DFT results

zinc-blende InP, complex of an indium-site vacancy and silicon on the indium site (V_In–Si_In), charge -1, C1 symmetry, local vibrational mode: the highest of 7, mainly a stretch of P-Si by RPBE at r2SCAN's lattice => harmonic frequency calculated in the 64-atom host supercell with one k-point 443 1/cm
PSG with a cation fraction P/(P + Si) of 1/9 (model Si32P4O74), reaction P-O + H2S → P-SH + H-O of one molecule with one P-O bond, at one 1.59 Å bond picked for a low transition state and for a low product, with the attacked P bonded to 4 O, and the leaving O to 1 P and 1 Si at an angle of 136° to the bond by PBE0-D3(BJ) on r2SCAN+rVV10 geometries (remark: the same calculation in r2SCAN+rVV10 missed its lab check on reaction energies; the glass is a bond-switching model) => overall reaction energy from the free gas molecule and guest-free glass to the product (negative if downhill) -0.22 eV
CC(O)O* → CO2* + C* on O-precovered Ru(10-15) (14.8 O/nm²), 1.35 nm² cell by rev-vdW-DF2 (remark: this method missed its lab check on clean surfaces' barriers; the surface itself rearranges; the layer rearranges into a higher form than its reference, and a lower one may exist; the search may have missed a lower arrangement of the layer) => E_a,rev (from separately adsorbed products) 2.11 eV
hydroxylated (-111) face of monoclinic-phase HfO2 with singly coordinated OH at 2.3 nm⁻² and bridging OH at 2.3 nm⁻², band of the C-C stretch of CH3 bonded to C (mixed with the rock of CH3 bonded to C; skeletal bend at S bonded to C and two Hf; the higher in wavenumber of 2 such; one mode per cell) at the reacting site after the step OH* + EtSH → SEt* + H2O, 1.3 nm² cell by DFT (PBEsol) (remark: not checked against measurements; the product may have lower forms) => IR band intensity per simulation cell (electric field along the surface normal) 0.3 km/mol
near-interface Si-O bond in nitrided SiO2 on Si(001), 0.9 Å into the amorphous SiO2 from interface 1, total charge 0, reaction: among the atoms of Si-O + H2O, a step that breaks O-H and forms Si-O and O-H by r2SCAN meta-GGA (remark: one path at one site in one model; a more direct path may be much lower; a higher saddle may be missing; the reactants have a lower arrangement; only H's modes are counted, with one too many at the saddle; not checked against measurements) => change in forward barrier height due to zero-point energy, for hydrogen -0.023 eV, ZPE correction to the forward barrier (D) -0.017 eV, ZPVE correction to the reverse reaction barrier with H -0.021 eV, ZPE correction to the reverse activation energy (D) -0.015 eV, ZPE correction to the reaction energy (H) -0.002 eV, ΔE_ZPE (reaction, D) -0.001 eV
restructured low-cristobalite SiO2(101) carrying NH2, after uptake of 4.9 HF nm⁻², reaction HF(g) → HF(surface, split or whole), 1.63 nm² cell by rev-vdW-DF2//r2SCAN+rVV10 (remark: not checked against measurements; the surface is metastable, as it has a lower form) => mean energy change of the reaction on going from zero to this coverage -1.14 eV, average reaction energy from 3.7 per nm² to this coverage -1.20 eV
added sulfur atom in amorphous WN, in one cell, at the most stable site, with nearby atoms W 2.34, W 2.44, W 2.53 Å away, without zero-point energy by PBEsol on rescaled r2SCAN geometries (remark: not checked against measurements; a learned potential made the glass) => solution energy per atom at the most stable site relative to triplet S2 gas -1.09 eV
GaAlSb2 (P-4m2), Ge on Ga's site, an ordered alloy by r2SCAN+rVV10 with HSE06 band edges (remark: this method missed its lab check) => highest stable defect charge state 1 e, lowest charge state that is stable 0.00 e
amorphous indium-gallium oxide (2:1 In:Ga), O atom (bonded to 3 In and 1 Ga; 3.93 Å from the defect) at an O vacancy (charge 0; the missing O was bonded to 4 In; nearest metals In at 1.7 Å, In at 1.9 Å, In at 2.3 Å, In at 2.4 Å and Ga at 3.5 Å) by r2SCAN meta-GGA (remark: not checked against measurements; a learned potential made the glass; it may ionize in a larger cell; with the core hole its sign may differ) => initial-state O 1s core-level shift (CLS) from the mean O binding energy in the defect-free film 0.24 eV, defect-induced initial-state shift in the O 1s binding energy of the same atom -0.24 eV
wurtzite ZnO, complex of nitrogen on the oxygen site and lithium on the zinc site (N_O–Li_Zn), charge -1, spin 1/2, about C3v symmetry, nucleus: Zn with 4 O at 1.97 to 2.00 Å, 2.99 Å from the atom with the most spin by PBEsol on HSE06 geometries => zinc-67 nuclear quadrupole coupling constant (NQCC) 5.33 MHz, spin density integrated over the atom's Voronoi cell 0.003 electrons
interstitial O defect near the a-Al2O3/β-Ga2O3 interface with (-201) orientation, 0.7 Å into the β-Ga2O3 from interface 1, bonded to 1 Al + 1 Ga + 1 O at charge +1, bonded to 3 Al at charge -2 by TASK (remark: one site in one model; shallow levels aren't counted; the defect moves or rebonds away from this site; its depth differs with its charge) => favoured charge state q at E_F = E_VBM of β-Ga2O3 1 e, stable charge state q for E_F at conduction-band minimum of β-Ga2O3 -2 e
4H-SiC, cadmium on the silicon site (Cd_Si), 4H polytype, charge 0, spin 1, on the hexagonal site of Si, about Cs symmetry, nucleus: C with 3 Si at 1.84 to 1.86 Å and 1 Cd at 2.20 Å, with the most spin, mean of 3 alike by DD-PBE0 on HSE06 geometries => ¹³C isotropic hyperfine parameter a_iso 14.8 MHz, ¹³C anisotropic hyperfine parameter b (A∥ = a + 2b) 17.9 MHz, spin density integrated over the atom's Voronoi cell 0.387 electrons